DFT results

crystal  case  functional  remark  result
Al2O3(1-102) (α phase, clean surface)  ordered monolayer of the phosphonic acid C6H7O3P (R-PO(OH)2 → RPO3H* + H*, R = phenyl, H* on a surface anion), 2-molecule cell, 2.74 molecules/nm²  BEEF-vdW on rev-vdW-DF2 geometries  not checked against measurements; protons moved, so the layer isn't quite the equation's product  grafting energy per molecule from the vapour onto the ungrafted surface (favourable when negative) -3.78 eV
adsorbate-free Ir(111) surface  ordered monolayer of the carboxylic acid C8H8O2 (R-COOH → RCOO* + ½ H2, R = benzyl), 2-molecule cell, 5.24 molecules/nm²  BEEF-vdW on rev-vdW-DF2 geometries  not checked against measurements; a thicker slab probably binds a little more strongly  grafting energy per molecule from the vapour onto the ungrafted surface (favourable when negative) -0.28 eV
adsorbate-free Rh(111) surface  ordered monolayer of the phosphonic acid C10H6F17O3P (R-PO(OH)2 → RPO3* + H2, R = 1H,1H,2H,2H-perfluorodecyl), 1-molecule cell, 2.68 molecules/nm²  r2SCAN+rVV10 on rev-vdW-DF2 geometries  not checked against measurements  grafting energy per molecule from the vapour onto the ungrafted surface (favourable when negative) -1.83 eV; bare-substrate work function 5.24 eV
uncoated rutile-phase TiO2(110)  ordered monolayer of the amine C18H39N (R-NH2 → RNH2*, R = octadecyl), 2-molecule cell, 5.23 molecules/nm²  optB88-vdW on rev-vdW-DF2 geometries  not checked against measurements; sensitive to the slab's thickness; not every molecule is bonded to the surface  grafting energy per molecule from the vapour onto the ungrafted surface (favourable when negative) -3.13 eV